First-principles data

PbTe<sub>2</sub> in No. 205, p-type transport
functional: HSE06 with spin–orbit coupling
thermopower at 300 K for a doping level of 1e+18 cm⁻³: 85 μV K⁻¹
thermopower at 300 K for a doping level of 1e+19 cm⁻³: 127 μV K⁻¹
thermopower at 300 K for a doping level of 1e+20 cm⁻³: 42 μV K⁻¹

RbAlF<sub>4</sub> in No. 127, p-type transport
functional: HSE06 with spin–orbit coupling
thermopower at 300 K for a doping level of 1e+18 cm⁻³: 782 μV K⁻¹
thermopower at 300 K for a doping level of 1e+19 cm⁻³: 584 μV K⁻¹
thermopower at 300 K for a doping level of 1e+20 cm⁻³: 387 μV K⁻¹
thermopower at 300 K for a doping level of 1e+21 cm⁻³: 201 μV K⁻¹

ordered W<sub>0.5</sub>Mo<sub>0.5</sub>Te<sub>2</sub> in No. 35, p-type transport
functional: r2SCAN with spin–orbit coupling
remark: The undoped crystal's own electrons and holes change the coefficient by 10 μV/K or more up to 10¹⁹ per cm³ at 900 K, and the second set's often at heavier doping and lower temperature too. Those values hang on the gap, and on giving electrons and holes the same relaxation time. r2SCAN usually makes a gap too narrow. HSE06 gives these bands a gap of 1.07 eV
thermopower at 300 K for a doping level of 1e+18 cm⁻³: 512 μV K⁻¹
thermopower at 300 K for a doping level of 1e+19 cm⁻³: 316 μV K⁻¹
thermopower at 300 K for a doping level of 1e+20 cm⁻³: 138 μV K⁻¹
thermopower at 300 K for a doping level of 1e+21 cm⁻³: 44 μV K⁻¹

BaZnSn<sub>2</sub>F<sub>8</sub> in No. 2, p-type transport
functional: HSE06 with spin–orbit coupling
thermopower at 300 K for a doping level of 1e+18 cm⁻³: 645 μV K⁻¹
thermopower at 300 K for a doping level of 1e+19 cm⁻³: 447 μV K⁻¹
thermopower at 300 K for a doping level of 1e+20 cm⁻³: 252 μV K⁻¹
thermopower at 300 K for a doping level of 1e+21 cm⁻³: 76 μV K⁻¹

Sr4SnO6 in R-3c, electrons
functional: r2SCAN with spin–orbit coupling
thermopower at 300 K for a doping level of 1e+18 cm⁻³: -365 μV K⁻¹
thermopower at 300 K for a doping level of 1e+19 cm⁻³: -178 μV K⁻¹
thermopower at 300 K for a doping level of 1e+20 cm⁻³: -52 μV K⁻¹

Tl2CS3 in C2/c, electrons
functional: HSE06 with spin–orbit coupling
thermopower at 300 K for a doping level of 1e+18 cm⁻³: -556 μV K⁻¹
thermopower at 300 K for a doping level of 1e+19 cm⁻³: -360 μV K⁻¹
thermopower at 300 K for a doping level of 1e+20 cm⁻³: -175 μV K⁻¹
thermopower at 300 K for a doping level of 1e+21 cm⁻³: -56 μV K⁻¹

LaInO<sub>3</sub> in No. 74, electron transport
functional: r2SCAN with spin–orbit coupling
thermopower at 300 K for a doping level of 1e+18 cm⁻³: -394 μV K⁻¹
thermopower at 300 K for a doping level of 1e+19 cm⁻³: -204 μV K⁻¹
thermopower at 300 K for a doping level of 1e+20 cm⁻³: -64 μV K⁻¹

ZnZr(SO<sub>4</sub>)<sub>3</sub> in No. 161, p-type transport
functional: r2SCAN with spin–orbit coupling
remark: The holes are so heavy that they may hop rather than move in bands, which the calculation assumes
thermopower at 300 K for a doping level of 1e+18 cm⁻³: 745 μV K⁻¹
thermopower at 300 K for a doping level of 1e+19 cm⁻³: 547 μV K⁻¹
thermopower at 300 K for a doping level of 1e+20 cm⁻³: 348 μV K⁻¹
thermopower at 300 K for a doping level of 1e+21 cm⁻³: 148 μV K⁻¹